monoclinic BiCrCl6 (#5)
functional: MGGAC
harmonic mean of the directional hole effective masses: 2.801 m₀
largest local magnetic moment (spin contribution): 2.922 Bohr magnetons

triclinic ordered Zr0.5Ti1.5B (#1), ordered P1 structure with 46% unlike-atom pairs
functional: PBEsol
atomic volume: 13.6 A^3/atom